Calculated properties

## reaction Mo(CH2CCH2)Cp(CO)2* → MoCp(CO)2* + CH2CCH2* on Mo(321)
r2SCAN+rVV10//rev-vdW-DF2 results
remark: this method puts whole depositions too far uphill
ΔE_r (each adsorbed species calculated separately): -0.78 eV

## CH3CH2CH* → CH3CH2C* + H* step on the Si-terminated PtSi(011) slab (axes b < a < c)
rev-vdW-DF2 results
remark: not checked against measurements; the surface itself rearranges
ΔE_r (each adsorbed species calculated separately): 0.34 eV

## Si(100) 2×1 with both atoms of every dimer bearing one Br, etch step (*Si)2(*SiBr)SiBr + H(g) → Si-H-Si, with the radical bridging the two atoms whose bond has parted (H• breaking the Si-Si dimer bond), surface unit cell of 1.18 nm²
r2SCAN+rVV10 results
remark: not checked against measurements; the product isn't quite the equation's
ΔE_rxn (separated reactants → product, most favourable site found): -1.24 eV

## reaction SiN(CH3)2* → N(CH3)2* + Si* on Si-terminated hexagonal MoSi2(10-11)
rev-vdW-DF2 results
remark: not checked against measurements
ΔE_r (each adsorbed species calculated separately): 0.02 eV

## dissociation step *CCHC(C)CHCCHC → *CHCCHC(C)CHC + *C on the (10-11) facet of Ru
optB88-vdW//rev-vdW-DF2 results
remark: not checked against measurements
ΔE_r (each adsorbed species calculated separately): -0.06 eV

## amorphous HfO2 with 6.7 OH per nm², reaction O-H* + HfCp(NMe2)3 → O-Hf(C5H5)(NMe2)2* + HNMe2 (HfCp(NMe2)3 = (cyclopentadienyl)tris(dimethylamido)hafnium) at a full inhibitor layer of 3-hexyne (bound by hexyne + H* → C6H11*; 2.5 per nm²), 1.19 nm² cell
optB88-vdW//r2SCAN+rVV10 results
remark: not checked against measurements; a surface atom is drawn up, over an unknown barrier; one patch of a glass that a learned potential made
reaction energy to the adsorbed products, relative to the separated reactants: 0.21 eV
ΔE, separated reactants → separated products: -0.16 eV

## bare Cu(111), reaction C5H7O2* + H2O → Hacac + OH* at a full inhibitor layer of acetylacetone (enol) (bound by Hacac → C5H7O2* + ½ H2; 2.7 per nm²), 1.48 nm² cell
rev-vdW-DF2//r2SCAN+rVV10 results
remark: r2SCAN+rVV10 missed its lab check on layers' densities and losses
ΔE, separated reactants → separated products: 0.44 eV

## bare tungsten(110), reaction [S]* + Hf(NMe2)4 → NMe2* + [S]Hf(NMe2)3* (Hf(NMe2)4 = tetrakis(dimethylamido)hafnium) at a full inhibitor layer of butanethiol (bound by BuSH → C4H9* + S* + ½ H2; 2.7 per nm²), 1.48 nm² surface unit cell
rev-vdW-DF2//r2SCAN+rVV10 results
remark: not checked against measurements; the separated products may be too high
ΔE, separated reactants → separated products: 3.53 eV

## decomposition of surface-bound CH3C to surface CH3 and a C adatom on Si-terminated tetragonal WSi2(112)
rev-vdW-DF2 results
remark: not checked against measurements; the surface itself rearranges
ΔE_r (each adsorbed species calculated separately): 0.36 eV

## CH2CC(O)CCHCHC* dissociation to CHCC(O)CCHCHC* + H* at the (111) surface of iridium
RPBE//rev-vdW-DF2 results
remark: not checked against measurements
ΔE_r (each adsorbed species calculated separately): -0.11 eV

## AlHI2* → AlHI* + I* step on the Al-terminated γ-TiAl(110) slab
optB88-vdW//rev-vdW-DF2 results
remark: this method puts whole depositions too far uphill
ΔE_r (each adsorbed species calculated separately): 0.21 eV

## reaction of adsorbed Mo(NH2)I4 with adsorbed H to produce adsorbed Mo(NH2)I3 and HI on the Mo/N-terminated (001) surface of β-Mo2N
r2SCAN+rVV10//rev-vdW-DF2 results
remark: this method puts whole depositions too far uphill; the program warned about an electronic state; close to its periodic image, so may depend on the cell's size
ΔE_r (each adsorbed species calculated separately): 1.08 eV